| Compound | Space group | System | Method | Remark | Result |
|---|---|---|---|---|---|
| CH₃NC(CH₃)NC* fragmentation step giving CH₃CNCH₃* + CN* on an Cu(111) slab | - | - | harmonic transition-state theory on rev-vdW-DF2 | this method missed its lab check on barriers | base-10 logarithm of the forward reaction rate constant in s⁻¹ at 200 °C -0.8; base-10 logarithm of the forward reaction rate constant in s⁻¹ at 300 °C 1.7; base-10 logarithm of the forward reaction rate constant in s⁻¹ at 400 °C 3.4; 300 °C reverse rate constant per site at unit coverages, log10(k/s⁻¹) 1.7 |
| the gas-phase reaction HfBr4 + NH3 → HfBr3(NH2) + HBr | - | - | ωB97M(2)//PBE0-D3(BJ) | not checked against measurements | ΔH_298K for the reaction 77.4 kJ/mol |
| amorphous Al₂O₃ with 7.2 OH per 100 Å² of surface | - | reaction O-[C3H9Si]* + HfCl4 → O-HfCl3* + [C3H9Si]Cl at a full inhibitor layer of (dimethylamino)trimethylsilane (bound by SiMe3(NMe2) + H* → SiC3H9* + C2H7N; 2.7 per nm²), A = 1.11 nm², P = 10 Pa | transition-state theory on r2SCAN+rVV10 | not checked against measurements; one patch of a glass that a learned potential made; the slab has a lower form; with estimated vibrations | log₁₀ of the net reaction rate per surface site (s⁻¹) at 150 °C, side reactions ignored -7.3; log₁₀ of the net reaction rate per surface site (s⁻¹) at 250 °C, side reactions ignored -6.2; log₁₀ of the net reaction rate per surface site (s⁻¹) at 350 °C, side reactions ignored -5.5 |
| CH₂N adsorbed on θ-CuAl₂(001) with Al termination | - | - | rev-vdW-DF2 | this method missed its lab check | ΔE_form with CH₄, NH₃ and H₂ gases as the energy reference 0.51 eV |
| polar o-ZrO₂ with 6.25% of the cations replaced by Gd and 1.56% of the O sites left vacant as compensation | - | unstressed, one Zr₃₀Gd₂O₆₃ SQS, +P to −P along the lowest unconstrained path located, 32 f.u. switched | r2SCAN+rVV10 | not checked against measurements | energy barrier to polarisation reversal, ΔE_b 15.8 meV per formula unit |
| N₂H₄ on 4H-SiC(0001) terminated by one OH group per surface Si atom | - | undissociated, 1.02 molecules/nm² | HSE06-D3//r2SCAN+rVV10 | not checked against measurements; an idealized termination | energy of adsorption, negative when adsorption is favorable -0.57 eV |
| bixbyite Sc₂O₃ | - | P substitutional on Sc, Wyckoff 8a site, 6-fold coordinated by O, mean neighbour distance 2.12 Å | DD-RSH-CAM | a further charge may be stable | maximum stable charge state, q_max 2 e; lower limit of the stable charge states 0.00 e |
| CH₃CCHCCH₂* on Si-terminated NiSi₂(111) | - | - | rev-vdW-DF2 | - | sum of net atomic Bader charges over the adsorbate -1.93 e; work function change upon adsorption at one adsorbate per 1.15 nm² -0.42 eV; highest harmonic wavenumber of the adsorbate 2998 cm⁻¹ |
| [Cr(NH₃)₆]³⁺ dissolved in water | - | S = 3/2 state in an octahedral environment | B3LYP-D4/C-PCM with no outer waters | - | chromium–ammonia bond length 2.092 angstrom |
| SiMe3(NMe2) adsorbed on bare MgO(100) | - | coverage 0.71 per nm², intact | ωB97M-V//r2SCAN+rVV10 | not checked against measurements | energy of adsorption, negative when adsorption is favorable -0.94 eV |
| the gas-phase silylation Ni(CH2CHCH2)Cp + SiH4 → Ni(SiH3)Cp + CH3CHCH2 | - | - | transition-state theory with Eckart tunneling on PW6B95-D3(BJ)//ωB97X-D3(BJ) | not checked against measurements; part of the path wasn't followed, so the barrier may be higher; needs a change of spin, so may be far slower | decadic logarithm of the infinite-pressure rate coefficient in cm³ s⁻¹ molecule⁻¹ for the singlet route at 100 °C -25.1; decadic logarithm of the infinite-pressure rate coefficient in cm³ s⁻¹ molecule⁻¹ for the singlet route at 200 °C -22.5; decadic logarithm of the infinite-pressure rate coefficient in cm³ s⁻¹ molecule⁻¹ for the singlet route at 300 °C -20.8; decadic logarithm of the infinite-pressure rate coefficient in cm³ s⁻¹ molecule⁻¹ for the singlet route at 400 °C -19.5 |
| the gas-phase reaction Zr(OMe)4(OMe2) → Zr(OMe)4 + Me2O | - | - | PBE0-D3(BJ) | - | Zr-O bond length to the leaving ligand in the reactant 2.450 angstrom; total Wiberg-Mayer bond order to the dissociating ligand 0.19; compliance-based force constant of the bond that breaks 43 N/m; Bader charge of the leaving ligand in the reactant 0.03 e; electronic dissociation energy to unrelaxed fragments 74 kJ/mol |
| Pca2_1 ZrO₂ (010) slab in vacuum (6 cation layers) | - | polar axis along c, under -1.5% biaxial strain, clean surfaces | r2SCAN+rVV10 | not checked against measurements; the k-mesh can miss a band edge | ionisation energy I (mean of top and bottom faces) 7.36 eV; χ (mean of both faces) 3.13 eV; computed bandgap (counting any surface states) 4.23 eV |
| amorphous 5:1:3 indium-gallium-zinc oxide | - | O atom (bonded to 3 In; 3.41 Å from the defect) at an O vacancy (charge 0; the missing O was bonded to 4 In; nearest metals In at 1.8 Å, In at 2.2 Å, In at 2.3 Å, In at 2.5 Å and In at 3.7 Å) | HSE06 on r2SCAN geometries | such values missed their lab check; a learned potential made the glass | NQCC C_Q for ¹⁷O 6.41 MHz |
| Zr(NMe2)4 adsorbed on amorphous InGaZnO4 with 6.9 OH per nm² | - | coverage 0.86 per nm², reacted: ZrC8H25N4 (with H from the surface, on Ga and O) | RPBE-D3//r2SCAN+rVV10 | not checked against measurements; one small patch, and a learned potential made the glass; the surface is metastable, as it has a lower form; other products may be lower | reactive adsorption energy from the gas (negative if exothermic) -3.56 eV |
| NbS3-HP | P21/m | r2SCAN structure, axes b < a < c | HSE06 + Boltzmann transport with a constant mean free path | the same calculation in r2SCAN missed its lab check; without dispersion, so weakly bound layers or chains may lie too far apart; a component's sign depends on the scattering that is assumed; so anisotropic that a polycrystal's value can lie far from the mean; numerically unsure, as it hardly conducts in one direction | 295 K ordinary Hall coeff. (low field, avg. over directions, − for electrons, + for holes) -39.2 ×10⁻¹⁰ m³/C |
| clean (0001) facet of Ru | - | reaction HfCl4 → HfCl3* + Cl* at a full inhibitor layer of butylphosphonic acid (bound by BuPO3H2 → PC4H10O3* + ½ H2; 5.7 per nm²), A = 1.57 nm², P = 10 Pa | transition-state theory on rev-vdW-DF2//r2SCAN+rVV10 | not checked against measurements; a higher saddle may lie on the way; an inhibitor lifts off the surface, over an unknown barrier; from a constrained structure, not a true saddle; includes a rearrangement of the surface; the inhibitors move aside, over an unknown barrier; the reference layer relaxed to a lower form; with estimated vibrations | log₁₀ of the net reaction rate per surface site (s⁻¹) at 150 °C, side reactions ignored -21.8; log₁₀ of the net reaction rate per surface site (s⁻¹) at 250 °C, side reactions ignored -17.8; log₁₀ of the net reaction rate per surface site (s⁻¹) at 350 °C, side reactions ignored -15.0 |
| wz-AlN with Ge and compensating vacancies on 12.5% and 4.17% of the cation lattice sites, respectively | - | fully relaxed, single Al₄₀Ge₆N₄₈ SQS | HSE | this method missed its lab check | computed bandgap (counting any defect levels) 3.66 eV |
| B20 CoSi | - | Ta substitutional on Co | RPBE | not checked against measurements | lowest principal elastic dipole moment (positive sign: defect expands the lattice) 16.5 eV; intermediate eigenvalue of the elastic dipole tensor (positive for lattice expansion) 16.5 eV; elastic dipole tensor, max. principal value (> 0 for expansion) 21.3 eV |
| (101) face of alpha-cristobalite SiO₂ carrying 4.9 hydroxyls per square nanometre as single silanols | - | Si atom (in C3H8ClOSi; bonded to O, C and Cl, and to O of the surface) of the adsorbed product of the step O-Si(nPr)Cl2* + H2O → O-Si(nPr)Cl(OH)* + HCl (earlier: Si(nPr)Cl3 binds at O-H and loses Cl as HCl), adsorbed at a surface density of 0.61 × 10¹⁴ per cm² | HSE06 ΔSCF on r2SCAN+rVV10 geometries | its lab check passed, but had no case like this; the product may have lower forms | silicon 2p3/2 ionisation energy referred to the adsorbate-free surface's vacuum level after calibration against a single measured line 108.05 eV; ΔBE(Si 2p3/2) vs. the substrate peak -0.64 eV |
| (Sb, N) co-doped anatase TiO₂ (2 Sb_Ti + 2 N_O in 8 f.u.) | - | lowest arrangement found, stress-free, space group Pmm2, the ideal anatase cell's axes a ≤ b, single domain at 0 K and fixed strain | r2SCAN+rVV10 with PBEsol's Born charges and ε∞ | this method missed its lab check; a very soft mode makes the permittivity uncertain along one axis; functionals disagree over twofold along one direction; functionals disagree on whether it's polar; the cell is polar, so this may be a frozen ferroelectric's response | min. principal dielectric constant (static) 20.2; intermediate principal value of the static permittivity tensor 49.0; static relative permittivity ε_r (maximum principal value) 151 |
| a-In-W-O (In:W = 14:1) containing an H_i defect | - | q = +1, hydroxyl site: O coordinated by In (2.14 Å), In (2.33 Å), In (2.33 Å), next O 1.7 Å away from H | r²SCAN | a learned potential made the glass; this method's wavenumbers just missed their lab check | O-H stretching frequency in the harmonic approximation 3108 cm⁻¹; O–H bond distance 0.994 angstrom; H Bader charge 0.61 e |
| N dangling bond (backed by two Si) near the interface of nitrided SiO2 on Si0.75Ge0.25(110) strained to Si | - | 0.3 Å into the amorphous SiO2 from interface 2, total charge 0, reaction: N• + H2 → N-H + H | HISS + transition-state theory with a kT/h prefactor | one path at one site in one model; the released atom ends up bonded, not free; not checked against measurements | log10 of the backward rate constant in s⁻¹, including ZPE correction, at 125 °C -4.8; log10 of the backward rate constant in s⁻¹, including ZPE correction, at 400 °C 2.6 |
| Ti₂TlC MAX phase | - | after r2SCAN structural relaxation | HSE06 + Boltzmann transport with a constant relaxation time | the same calculation in r2SCAN missed its lab check on Hall coefficients for a constant mean free path; so anisotropic that a polycrystal's value can lie far from the mean | low-field ordinary Hall constant at 295 K for a field applied along the a direction (positive if hole-like) -1.42 ×10⁻¹⁰ m³/C; weak-field ordinary Hall constant at 295 K for a c-axis field (positive if hole-like) 2.22 ×10⁻¹⁰ m³/C; 295 K ordinary Hall coeff. (low field, avg. over directions, − for electrons, + for holes) -0.207 ×10⁻¹⁰ m³/C |
| the aqueous cleavage of the Si-O bond of Si(OSiH3)2F-OSiH3 (a cluster model of SiO2) by water (helped by ethylenediamine) | - | 3 further explicit waters, etchant at 1 mol/L, associative path | PBE0-D3(BJ)/SMD//B3LYP-D4 | this method missed its lab check | Gibbs free energy of the reactant complex relative to the separated reactants at 25 °C 35.2 kJ/mol; G(TS1) − G(separated reactants) for Si–O bond formation with H transfer at 25 °C 45.7 kJ/mol; ΔG for forming the first intermediate, an adduct, from the separate reactants at 25 °C -5.0 kJ/mol; free energy of intermediate 2 (an adduct) with respect to the isolated reactants at 25 °C 15.6 kJ/mol; relative Gibbs energy of TS3 (Si-O scission, 25 °C, separated reactants = 0) 30.4 kJ/mol; G(product complex) − G(separated reactants) at 25 °C -1.5 kJ/mol |
| wurtzite AlN(0001) film sandwiched between C-terminated TaC(111) electrodes under short-circuit conditions | - | single-domain film of 8 cation layers, sharp interfaces, rocksalt TaC electrodes strained to the film lattice | r2SCAN+rVV10 | not checked against measurements | zero-field OOP polarization of the mid-film geometry (layered-hexagonal ref.) 139.2 μC/cm2; electric flux density D at mid-thickness of the film 143.2 μC/cm2; mid-film ε_⊥ (vs. bulk clamped to the film's in-plane lattice) 0.3 %; bulk value of the average out-of-plane cation–anion polar shift 0.59 angstrom |
| otherwise H-covered Si(001)-2×1 | - | reaction SiH3Cl(g) → SiH2Cl* + H* (dissociative adsorption) at the two atoms of one dimer (bare Si and bare Si), 2.36 nm² cell | RPBE//r2SCAN+rVV10 | r2SCAN+rVV10 missed its lab check on barriers | surface reaction barrier from the adsorbed reactant, E_act 0.12 eV; transition-state energy relative to the separated reactants 0.12 eV; reverse reaction barrier 1.90 eV |
| anatase (TiO₂) | - | N substitutional on O next to H in an interstitial position, charge +1, spin 1/2, about Cs symmetry, nucleus: Ti with 5 O at 1.87 to 1.99 Å and 1 N at 2.07 Å, 2.07 Å from the atom with the most spin, mean of 2 alike | HSE | this charge is never the stable one | integrated p spin density inside the atomic PAW sphere -0.003 electrons; atomic d spin population ρ_d (PAW sphere) -0.025 electrons |
| amorphous 1:3:2 indium-gallium-zinc oxide | - | Zn atom (bonded to 4 O; 2.49 Å from the defect) at interstitial H (charge +1; as a hydroxyl; nearest metals Zn at 2.2 Å, Zn at 2.4 Å, Ga at 2.4 Å, Zn at 2.5 Å and Zn at 2.5 Å) | r²SCAN | not checked against measurements; a learned potential made the glass; without the cell's charged background, about 0.2 eV higher per unit of positive charge; with the core hole its sign may differ | Zn 1s binding energy shift in the initial-state approximation, relative to the Zn mean in the pristine film 0.29 eV; initial-state ΔBE(Zn 1s) vs. the same atom without the defect 0.17 eV |
| Si_Zn + H near the interface of amorphous Al₂O₃ on amorphous InGaZn₄O₇ | - | depth in a-InGaZn₄O₇ = 2.6 Å, relative to interface 1 | HISS | one site in one model; a metastable level in HSE06; the glass itself may hold the carrier; includes a wider rearrangement of the stack; the same calculation in HSE06 missed its lab check | thermodynamic charge-state transition energy (+3/+2) measured from the valence band top of amorphous InGaZn₄O₇ 3.22 eV |
| substitutional bromine impurity on a host site 4.0 Å below the stepped (321) face of molybdenum | - | - | r2SCAN+rVV10 on rescaled rev-vdW-DF2 geometries | the same calculation in rev-vdW-DF2 missed its lab check on pure metals | reaction energy for substituting Br for Mo, consuming HBr(g) and yielding ½ H₂(g) and Mo(s) 4.01 eV |
| gas-phase reaction WF6 + Si(OH)(OSiH3)3 → W(OSi(OSiH3)3)F5 + HF | - | second reactant: a molecular model of a lone silanol; surface modeled: silica | transition-state theory with Eckart tunneling on PBE0-D3(BJ)//ωB97X-D3(BJ) | not checked against measurements | log₁₀ of the second-order rate constant (cm³ molecule⁻¹ s⁻¹) in the infinite-pressure limit at 100 °C -23.9; log₁₀ of the second-order rate constant (cm³ molecule⁻¹ s⁻¹) in the infinite-pressure limit at 200 °C -22.3; log₁₀ of the second-order rate constant (cm³ molecule⁻¹ s⁻¹) in the infinite-pressure limit at 300 °C -21.3; log₁₀ of the second-order rate constant (cm³ molecule⁻¹ s⁻¹) in the infinite-pressure limit at 400 °C -20.5 |